{"compound": "AuLa4Ru", "space_group": "C2/c", "method": "r²SCAN", "electrons per atom (filled shells, Au 5d)": 9.5, "band centre from the Fermi level (filled shells, Au 5d) [eV]": -4.92}
{"compound": "Cu2HgS", "space_group": "I-42d", "method": "r²SCAN", "electrons per atom (filled shells, Cu 3d)": 9.7, "band centre from the valence band top (filled shells, Cu 3d) [eV]": -2.27, "electrons per atom (filled shells, Hg 5d)": 10, "band centre from the valence band top (filled shells, Hg 5d) [eV]": -6.58, "electrons per atom (filled shells, S 3p)": 5.0, "band centre from the valence band top (filled shells, S 3p) [eV]": -4.24}
{"compound": "CeCoGe2", "space_group": "Cmcm", "method": "r²SCAN", "electrons per atom (filled shells, Ge 4s)": 1.3, "band centre from the Fermi level (filled shells, Ge 4s) [eV]": -8.83, "electrons per atom (filled shells, Ge 4p)": 2.8, "band centre from the Fermi level (filled shells, Ge 4p) [eV]": -3.06}
{"compound": "C3Cr10Mo", "space_group": "Fm-3m", "method": "r²SCAN", "electrons per atom (filled shells, Mo 4d)": 5.2, "band centre from the Fermi level (filled shells, Mo 4d) [eV]": -2.44, "electrons per atom (filled shells, Cr 3d)": 5.0, "band centre from the Fermi level (filled shells, Cr 3d) [eV]": -2.35, "electrons per atom (filled shells, C 2p)": 3.5, "band centre from the Fermi level (filled shells, C 2p) [eV]": -4.76}
{"compound": "BaIn2Pd2", "space_group": "I4/mmm", "method": "r²SCAN", "electrons per atom (filled shells, In 5p)": 2.2, "band centre from the Fermi level (filled shells, In 5p) [eV]": -2.33}
{"compound": "C12H8Ag2N4", "space_group": "C2/c", "method": "r2SCAN+rVV10", "electrons per atom (filled shells, Ag 4d)": 9.7, "band centre from the valence band top (filled shells, Ag 4d) [eV]": -3.05, "electrons per atom (filled shells, C 2p)": 2.7, "band centre from the valence band top (filled shells, C 2p) [eV]": -5.55, "electrons per atom (filled shells, N 2p)": 3.7, "band centre from the valence band top (filled shells, N 2p) [eV]": -5.08}
{"compound": "CsF7Sb2", "space_group": "C2/c", "method": "r²SCAN", "electrons per atom (filled shells, F 2p)": 5.6, "band centre from the valence band top (filled shells, F 2p) [eV]": -3.17}
{"compound": "Ga2Ti3V3", "space_group": "R32", "method": "r²SCAN", "electrons per atom (filled shells, Ga 4p)": 2.8, "band centre from the Fermi level (filled shells, Ga 4p) [eV]": -2.67}
{"compound": "Cl6MgZn2", "space_group": "Ibam", "method": "r2SCAN+rVV10", "electrons per atom (filled shells, Zn 3d)": 10, "band centre from the valence band top (filled shells, Zn 3d) [eV]": -4.75, "electrons per atom (filled shells, Cl 3p)": 5.7, "band centre from the valence band top (filled shells, Cl 3p) [eV]": -1.30}
{"compound": "HfRu3Ta2", "space_group": "Cmmm", "method": "r²SCAN", "electrons per atom (filled shells, Hf 5d)": 2.9, "band centre from the Fermi level (filled shells, Hf 5d) [eV]": -3.61, "electrons per atom (filled shells, Ta 5d)": 3.7, "band centre from the Fermi level (filled shells, Ta 5d) [eV]": -3.68, "electrons per atom (filled shells, Ru 4d)": 7.3, "band centre from the Fermi level (filled shells, Ru 4d) [eV]": -3.57}
{"compound": "NbPd2Au2", "space_group": "C2/m", "method": "r²SCAN", "electrons per atom (filled shells, Nb 4d)": 4.1, "band centre from the Fermi level (filled shells, Nb 4d) [eV]": -2.82, "electrons per atom (filled shells, Pd 4d)": 9.3, "band centre from the Fermi level (filled shells, Pd 4d) [eV]": -3.02, "electrons per atom (filled shells, Au 5d)": 9.6, "band centre from the Fermi level (filled shells, Au 5d) [eV]": -4.90}
{"compound": "LaMoO4", "space_group": "Cmcm", "method": "r2SCAN+U", "electrons per atom (filled shells, La 5d)": 1.1, "band centre from the valence band top (filled shells, La 5d) [eV]": -4.44, "electrons per atom (filled shells, La 4f)": 0.2, "band centre from the valence band top (filled shells, La 4f) [eV]": -3.14, "electrons per atom (filled shells, Mo 4d)": 3.5, "band centre from the valence band top (filled shells, Mo 4d) [eV]": -5.03}
{"compound": "Mn4ScZr", "space_group": "F-43m", "method": "r²SCAN", "electrons per atom (filled shells, Sc 3d)": 1.9, "band centre from the Fermi level (filled shells, Sc 3d) [eV]": -1.58, "electrons per atom (filled shells, Zr 4d)": 3.3, "band centre from the Fermi level (filled shells, Zr 4d) [eV]": -1.74, "electrons per atom (filled shells, Mn 3d)": 5.7, "band centre from the Fermi level (filled shells, Mn 3d) [eV]": -2.88}
{"compound": "C3Nd2O9", "space_group": "I2_13", "method": "r²SCAN", "electrons per atom (filled shells, Nd 5d)": 1.1, "band centre from the valence band top (filled shells, Nd 5d) [eV]": -3.00, "electrons per atom (filled shells, C 2p)": 1.4, "band centre from the valence band top (filled shells, C 2p) [eV]": -5.31, "electrons per atom (filled shells, O 2p)": 4.7, "band centre from the valence band top (filled shells, O 2p) [eV]": -2.56}
{"compound": "ordered MgIn0.25Ga0.75", "space_group": "P4/mmm", "method": "r²SCAN", "electrons per atom (filled shells, Ga 4p)": 2.7, "band centre from the Fermi level (filled shells, Ga 4p) [eV]": -3.02}
{"compound": "RhSc2Si3", "space_group": "P6_3/mmc", "method": "r²SCAN", "electrons per atom (filled shells, Sc 3d)": 1.9, "band centre from the Fermi level (filled shells, Sc 3d) [eV]": -2.28, "electrons per atom (filled shells, Rh 4d)": 8.5, "band centre from the Fermi level (filled shells, Rh 4d) [eV]": -3.05, "electrons per atom (filled shells, Si 3p)": 3.0, "band centre from the Fermi level (filled shells, Si 3p) [eV]": -3.85}
{"compound": "GaPtSc", "space_group": "Pnma", "method": "r²SCAN", "electrons per atom (filled shells, Ga 4p)": 2.5, "band centre from the Fermi level (filled shells, Ga 4p) [eV]": -3.23}
{"compound": "C20H6F10N2O2", "space_group": "P-1", "method": "r2SCAN+rVV10", "electrons per atom (filled shells, C 2p)": 2.4, "band centre from the valence band top (filled shells, C 2p) [eV]": -5.42, "electrons per atom (filled shells, H 1s)": 0.6, "band centre from the valence band top (filled shells, H 1s) [eV]": -6.09, "electrons per atom (filled shells, O 2p)": 4.7, "band centre from the valence band top (filled shells, O 2p) [eV]": -3.09}
{"compound": "RhRuScSi", "space_group": "F-43m", "method": "r²SCAN", "electrons per atom (filled shells, Si 3p)": 2.8, "band centre from the Fermi level (filled shells, Si 3p) [eV]": -4.71}
{"compound": "Au3GeSr4", "space_group": "Pmm2", "method": "r²SCAN", "electrons per atom (filled shells, Au 5d)": 9.8, "band centre from the Fermi level (filled shells, Au 5d) [eV]": -4.67, "electrons per atom (filled shells, Ge 4s)": 1.8, "band centre from the Fermi level (filled shells, Ge 4s) [eV]": -7.81, "electrons per atom (filled shells, Ge 4p)": 3.9, "band centre from the Fermi level (filled shells, Ge 4p) [eV]": -1.38}
{"compound": "Ca3N8NbTa3", "space_group": "R-3m", "method": "r²SCAN", "electrons per atom (filled shells, Ta 5d)": 2.8, "band centre from the Fermi level (filled shells, Ta 5d) [eV]": -5.10, "electrons per atom (filled shells, Nb 4d)": 3.0, "band centre from the Fermi level (filled shells, Nb 4d) [eV]": -5.23, "electrons per atom (filled shells, N 2p)": 4.3, "band centre from the Fermi level (filled shells, N 2p) [eV]": -4.48}
{"compound": "As2AuTi6", "space_group": "P-62m", "method": "r²SCAN", "electrons per atom (filled shells, Ti 3d)": 3.0, "band centre from the Fermi level (filled shells, Ti 3d) [eV]": -1.49, "electrons per atom (filled shells, Au 5d)": 9.3, "band centre from the Fermi level (filled shells, Au 5d) [eV]": -6.12, "electrons per atom (filled shells, As 4s)": 1.6, "band centre from the Fermi level (filled shells, As 4s) [eV]": -11.95}
{"compound": "Cr2Fe3O24P6Ti", "space_group": "P1", "method": "r2SCAN+U", "electrons per atom (filled shells, Fe 3d)": 5.6, "band centre from the valence band top (filled shells, Fe 3d) [eV]": -7.93, "electrons per atom (filled shells, Cr 3d)": 4.1, "band centre from the valence band top (filled shells, Cr 3d) [eV]": -3.41, "electrons per atom (filled shells, Ti 3d)": 1.9, "band centre from the valence band top (filled shells, Ti 3d) [eV]": -6.44}
{"compound": "BiMgO5Ta", "space_group": "Pbca", "method": "r²SCAN", "electrons per atom (filled shells, Bi 6s)": 1.7, "band centre from the valence band top (filled shells, Bi 6s) [eV]": -8.00, "electrons per atom (filled shells, Bi 6p)": 1.4, "band centre from the valence band top (filled shells, Bi 6p) [eV]": -3.48, "electrons per atom (filled shells, Ta 5d)": 2.3, "band centre from the valence band top (filled shells, Ta 5d) [eV]": -3.85}